DFT results

LAK on r²SCAN geometries gives a Ga atom (bonded to 4 O; 3.69 Å from the defect) at interstitial H (charge -1; as H on metal; nearest metals Zn at 1.7 Å, Zn at 1.7 Å, Zn at 2.6 Å, Zn at 2.8 Å and Zn at 3.3 Å) in amorphous form of InGaZnO4 (remark: such values missed their lab check; a learned potential made the glass; usually not the lowest form at this charge; includes a lasting rearrangement of the glass) a quadrupole coupling C_Q of ⁷¹Ga of -18.5 MHz.